First-principles data

crystal; space group; system; theory; surface energy γ [J m⁻²]
CaYS₂(110) surface; P4/mmm; film 8.3 angstroms in thickness; r2SCAN; 0.6